Calculated properties

Sc4PdPt3Zn2 [Cm, No. 8] by r2SCAN meta-GGA → formation energy -1.03 eV/atom
TiInSb [P4/nmm, No. 129] by DFT-LDA → formation energy -0.25 eV/atom
Nb2MoCu [P4/mmm, No. 123] by HSE06 hybrid DFT (remark: doubtful: it includes the strain energy of another functional's geometry) → formation energy 0.03 eV/atom
InAlS2 [Ima2] by DFT-LDA → formation energy -0.90 eV/atom
LiY2O3H [Immm, No. 71] by DFT (PBEsol) → formation energy -2.68 eV/atom
LiCuIn2Se4 [I-42m, No. 121] by PET-OMat-S (machine-learned potential) → formation energy -0.66 eV/atom
Mg4ZnS4Te [I-4, No. 82] by SevenNet-l3i5 (machine-learned potential) → formation energy -1.16 eV/atom
K2AgF3 [Immm, No. 71] by vdW-DF3-opt1 → formation energy -2.25 eV/atom
CoCuAl2 [Fm-3m, No. 225] by WC → formation energy -0.37 eV/atom
Ba2H3Cl [P-3m1, No. 164] by DFT (PBEsol) → formation energy -1.12 eV/atom
KCdSbI5Br [P1, No. 1] by SG4 (remark: doubtful: it includes the strain energy of another functional's geometry) → formation energy -0.81 eV/atom
InGeSb2 [R-3m] by AM05 → formation energy 0.06 eV/atom